orthorhombic La2Y2O4TeSe (Amm2), -2% biaxial strain in the (001) plane by r²SCAN => volume per atom 19.5 A^3/atom